With PBE0-D3(BJ)/SMD//B3LYP-D4, we obtain for hydrolysis of the Si–N bond in the silicon nitride cluster model Si(NH2)2F-NHSiH3 by water in aqueous solution (in pure water, 4 extra waters treated explicitly, associative pathway other than the most favorable one found) (remark: this method missed its lab check; ωB97M-V's Si-N barriers are far below those from measured etch rates) a Gibbs energy barrier at 25 °C (largest rise from the reactants or any minimum reached first) of 51.1 kJ/mol.
Calculations on the splitting of the Si–Si bond of the SiGe model cluster SiH(GeH3)2-SiH3 on reaction with the F⁻ anion under aqueous conditions (plus 3 explicit H2O, etchant conc. 1 M, proceeding associatively) with ωB97M-V/C-PCM//B3LYP-D4 (remark: this method missed its lab check) yield a Gibbs energy barrier at 25 °C (largest rise from the reactants or any minimum reached first) of 104.9 kJ/mol and a log10 of the Eyring rate per bond in s⁻¹ (25 °C, 1 mol/L of etchant) of -5.6.
Calculations on the reaction Ge(GeH3)2(OH)-GeH3 + HF2⁻ (Ge-Ge cleavage, aqueous, Ge cluster model) (extra explicit H2O: 3, etchant: 1 mol/L, pathway: direct, no adduct) with r²SCAN-D4/SMD//B3LYP-D4 (remark: this method missed its lab check; ωB97M-V's barriers for Ge and SiGe are far above those from measured etch rates) yield a Gibbs energy barrier at 25 °C (largest rise from the reactants or any minimum reached first) of 116.2 kJ/mol and a log10 of the Eyring rate per bond in s⁻¹ (25 °C, 1 mol/L of etchant) of -7.6.
Calculations on the aqueous oxidation of the Si-Si bond of SiH(SiH3)2-SiH3 (a cluster model of silicon) by H2O2 with F⁻ (3 further explicit waters, etchant at 1 mol/L, its parts already together, multistep oxidation) with PBE0-D3(BJ)/SMD//B3LYP-D4 (remark: this method missed its lab check) yield a Gibbs energy barrier at 25 °C (largest rise from the reactants or any minimum reached first) of 94.8 kJ/mol and a log10 of the Eyring rate per bond in s⁻¹ (25 °C, 1 mol/L of preassociated etchant) of -3.8.
Calculations on HF-mediated In–As bond scission in the InAs model cluster In(OH)2(H2O)-AsH2 in water (3 extra explicit H2O, [etchant] = 1 M, incoming ligand coordinates to the metal first) with LC-ωPBE-D3(BJ)/SMD//B3LYP-D4 (remark: this method missed its lab check; the metal has fewer neighbors than in many solids, so may react far more easily than its film; the metal may hold too few waters; ωB97M-V's barriers on metals are below measured ones) yield a Gibbs energy barrier at 25 °C (largest rise from the reactants or any minimum reached first, even off the path) of 81.4 kJ/mol and a log10 of the Eyring rate per bond in s⁻¹ (25 °C, 1 mol/L of etchant) of -1.5.
With ωB97M-V/C-PCM//B3LYP-D4, we obtain for the aqueous oxidation of the Si-Si bond of SiH2(OH)-Si(SiH3)(GeH3)2 (a cluster model of SiGe) by peracetic acid (3 further explicit waters, etchant at 1 mol/L, an alternative to the lowest path found, one-step oxidation) (remark: this method missed its lab check) a Gibbs energy barrier at 25 °C (largest rise from the reactants or any minimum reached first) of 104.2 kJ/mol.
Calculations on the aqueous cleavage of the Si-N bond of Si(NH2)(OH)2-N(SiH3)2 (a cluster model of silicon nitride) by water (3 further explicit waters, in pure water, associative path) with LC-ωPBE-D3(BJ)/SMD//B3LYP-D4 (remark: this method missed its lab check; ωB97M-V's Si-N barriers are far below those from measured etch rates) yield a Gibbs energy barrier at 25 °C (largest rise from the reactants or any minimum reached first) of 56.3 kJ/mol and a log10 of the Eyring rate per bond in s⁻¹ (25 °C, in pure water) of 2.9.
Calculations on the aqueous cleavage of the B-N bond of B(NH2)(OH)-NHB(NH2)2 (a cluster model of boron nitride) by acid hydrolysis with H3O⁺ (3 additional explicit water molecules, 1 M etchant, associative pathway, not the lowest path found) with LC-ωPBE-D3(BJ)/SMD//B3LYP-D4 (remark: this method missed its lab check) yield a Gibbs energy barrier at 25 °C (largest rise from the reactants or any minimum reached first) of 47.7 kJ/mol.
Calculations on the aqueous cleavage of the Y-O bond of YCl2(H2O)-OY(OH)2(H2O) (a cluster model of Y2O3) by HCl (3 further explicit waters, etchant at 1 mol/L, its parts already together, a path on which the metal first binds the new group) with LC-ωPBE-D3(BJ)/SMD//B3LYP-D4 (remark: this method missed its lab check; the metal has fewer neighbors than in many solids, so may react far more easily than its film; the metal may hold too few waters; ωB97M-V's barriers on metals are below measured ones; forms with a further bridge, which can be much lower, were left out) yield a Gibbs energy barrier at 25 °C (largest rise from the reactants or any minimum reached first) of 65.5 kJ/mol and a log10 of the Eyring rate per bond in s⁻¹ (25 °C, 1 mol/L of preassociated etchant) of 1.3.
Calculations on HCl-mediated Hf–O bond scission in the HfO2 model cluster Hf(OH)2F-OHf(OH)3 in water (3 additional explicit water molecules, 1 M preassociated etchant, incoming ligand binds to the metal first) with ωB97M-V/SMD//B3LYP-D4 (remark: this method missed its lab check; the metal has fewer neighbors than in many solids, so may react far more easily than its film; the metal may hold too few waters; ωB97M-V's barriers on metals are below measured ones; forms with a further bridge, which can be much lower, were left out) yield a Gibbs energy barrier at 25 °C (largest rise from the reactants or any minimum reached first) of 57.3 kJ/mol and a log10 of the Eyring rate per bond in s⁻¹ (25 °C, 1 mol/L of preassociated etchant) of 2.8.
With ωB97M-V/C-PCM//B3LYP-D4, we obtain for the aqueous cleavage of the Si-O bond of Si(OSiH3)2(SiH3)-OSiH3 (a cluster model of silicon's native oxide) by acid hydrolysis with H3O⁺ (plus 3 explicit H2O, etchant conc. 1 M, proceeding associatively) (remark: this method missed its lab check; probably too high, as the hydronium must stay beside the bond) a Gibbs energy barrier at 25 °C (largest rise from the reactants or any minimum reached first) of 97.2 kJ/mol and a log10 of the Eyring rate per bond in s⁻¹ (25 °C, 1 mol/L of etchant) of -4.2.
With PBE0-D3(BJ)/SMD//B3LYP-D4, we obtain for the aqueous cleavage of the Si-Si bond of Si(OH)-Si at a corner of a ten-atom cage cut from silicon and capped with H, as on a (111) face (a cluster model of silicon) by HF2⁻ (3 further explicit waters, etchant at 1 mol/L, associative path) (remark: this method missed its lab check) a Gibbs energy barrier at 25 °C (largest rise from the reactants or any minimum reached first) of 76.7 kJ/mol and a log10 of the Eyring rate per bond in s⁻¹ (25 °C, 1 mol/L of etchant) of -0.7.
Calculations on the aqueous cleavage of the Si-O bond of Si(CH3)2-O in the ring Si(CH3)2O(SiH2O)2 (a cluster model of a low-k organosilicate) by water (in pure water, 3 extra waters treated explicitly, associative pathway other than the most favorable one found) with ωB97M-V/SMD//B3LYP-D4 (remark: this method missed its lab check) yield a Gibbs energy barrier at 25 °C (largest rise from the reactants or any minimum reached first) of 132.5 kJ/mol.
With DLPNO-CCSD(T)/CBS//B3LYP-D4 plus ωB97M-V/SMD solvation, we obtain for Ga–P bond cleavage in Ga(OH)2(H2O)-PH2 (a cluster model of GaP) by OH⁻ in aqueous solution (explicit solvation by 3 extra waters, 1 molar etchant, hydrolytic mechanism) (remark: this method missed its lab check; the metal has fewer neighbors than in many solids, so may react far more easily than its film; the metal may hold too few waters; ωB97M-V's barriers on metals are below measured ones) a Gibbs energy barrier at 25 °C (largest rise from the reactants or any minimum reached first) of 95.0 kJ/mol and a log10 of the Eyring rate per bond in s⁻¹ (25 °C, 1 mol/L of etchant) of -3.9.
With ωB97M-V/C-PCM//B3LYP-D4, we obtain for the aqueous cleavage of the Si-O bond of Si(OH)2(O⁻)-OSiH3 (a cluster model of SiO2 in an alkali) by OH⁻ (3 further explicit waters, etchant at 1 mol/L, associative path) (remark: this method missed its lab check; continuum solvation is poor at so high a charge) a Gibbs energy barrier at 25 °C (largest rise from the reactants or any minimum reached first) of 53.2 kJ/mol and a log10 of the Eyring rate per bond in s⁻¹ (25 °C, 1 mol/L of etchant) of 3.5.
With ωB97M-V/SMD//B3LYP-D4, we obtain for the aqueous cleavage of the Si-O bond of Si(OH)2F-OSiH3 (a cluster model of SiO2) by water (helped by H2PO4⁻) (3 further explicit waters, etchant at 1 mol/L, an alternative to the lowest path found, associative path) (remark: this method missed its lab check) a Gibbs energy barrier at 25 °C (largest rise from the reactants or any minimum reached first) of 51.0 kJ/mol.
With r²SCAN-D4/SMD//B3LYP-D4, we obtain for bond-breaking attack by two HF on the Si–C bond of the low-k SiOCH model cluster Si(OH)3–CH3 in water (3 additional explicit water molecules, 1 M preassociated etchant, associative pathway) (remark: this method missed its lab check) a Gibbs energy barrier at 25 °C (largest rise from the reactants or any minimum reached first) of 146.9 kJ/mol and a log10 of the Eyring rate per bond in s⁻¹ (25 °C, 1 mol/L of preassociated etchant) of -12.9.
Calculations on the aqueous oxidation of the Ge-Ge bond of GeH2(GeH3)-GeH3 (a cluster model of germanium) by H2O2 with F⁻ (3 further explicit waters, etchant at 1 mol/L, its parts already together, one-step oxidation) with LC-ωPBE-D3(BJ)/SMD//B3LYP-D4 (remark: this method missed its lab check; ωB97M-V's barriers for Ge and SiGe are far above those from measured etch rates) yield a Gibbs energy barrier at 25 °C (largest rise from the reactants or any minimum reached first) of 200.1 kJ/mol and a log10 of the Eyring rate per bond in s⁻¹ (25 °C, 1 mol/L of preassociated etchant) of -22.3.
Calculations on the Ge–H cleavage reaction of GeH3-H with OH⁻ in water (microsolvated by 3 extra waters, 1 mol/L etchant, direct reaction without forming an adduct, not the most favorable path found) with ωB97M-V/C-PCM//B3LYP-D4 (remark: this method missed its lab check; ωB97M-V's barriers for Ge and SiGe are far above those from measured etch rates) yield a Gibbs energy barrier at 25 °C (largest rise from the reactants or any minimum reached first) of 131.0 kJ/mol.
With LC-ωPBE-D3(BJ)/SMD//B3LYP-D4, we obtain for the aqueous cleavage of the Si-O bond of Si(OSi(OH)3)(OH)2-OSi(OH)3 (a cluster model of SiO2) by HF2⁻ (plus 3 explicit H2O, etchant conc. 1 M, proceeding associatively) (remark: this method missed its lab check) a Gibbs energy barrier at 25 °C (largest rise from the reactants or any minimum reached first) of 45.9 kJ/mol and a log10 of the Eyring rate per bond in s⁻¹ (25 °C, 1 mol/L of etchant) of 4.7.
With LC-ωPBE-D3(BJ)/SMD//B3LYP-D4, we obtain for the aqueous cleavage of the Si-C bond of Si(OH)3-CH2SiH3 (a cluster model of SiC or SiCO) by HF2⁻ (no further explicit waters, etchant at 1 mol/L, associative path) (remark: this method missed its lab check; B3LYP-D4 and ωB97M-V disagree, so the saddle may be misplaced; with so few waters the separated reactants lie too high, so the etchant seems too reactive) a Gibbs energy barrier at 25 °C (largest rise from the reactants or any minimum reached first) of 135.1 kJ/mol and a log10 of the Eyring rate per bond in s⁻¹ (25 °C, 1 mol/L of etchant) of -10.9.
With ωB97M-V/C-PCM//B3LYP-D4, we obtain for Sc–O bond scission in Sc(OH)2(H2O)-OSc(OH)2(H2O), a molecular model of Sc2O3, via acidic hydrolysis with H3O⁺ in water (explicit solvation by 3 extra waters, 1 molar etchant, hydrolytic mechanism) (remark: this method missed its lab check; the metal has fewer neighbors than in many solids, so may react far more easily than its film; the metal may hold too few waters; ωB97M-V's barriers on metals are below measured ones; forms with a further bridge, which can be much lower, were left out) a Gibbs energy barrier at 25 °C (largest rise from the reactants or any minimum reached first) of 80.0 kJ/mol and a log10 of the Eyring rate per bond in s⁻¹ (25 °C, 1 mol/L of etchant) of -1.2.
With r²SCAN-D4/SMD//B3LYP-D4, we obtain for the oxidation of the Si–H bond in the silicon cluster model Si(SiH3)(OH)2–H by peracetic acid in water (with 3 extra explicit solvent waters and 1 molar etchant, an alternative (concerted oxidation) to the lowest-lying pathway found) (remark: this method missed its lab check) a Gibbs energy barrier at 25 °C (largest rise from the reactants or any minimum reached first) of 55.1 kJ/mol.
With ωB97M-V/SMD//B3LYP-D4, we obtain for Si–N bond cleavage by aqueous OH⁻ in the silicon nitride cluster model Si(NHSiH3)F2-NHSiH3 (plus 3 explicit H2O, etchant conc. 1 M, proceeding associatively) (remark: this method missed its lab check; ωB97M-V's Si-N barriers are far below those from measured etch rates) a Gibbs energy barrier at 25 °C (largest rise from the reactants or any minimum reached first) of 55.0 kJ/mol and a log10 of the Eyring rate per bond in s⁻¹ (25 °C, 1 mol/L of etchant) of 3.2.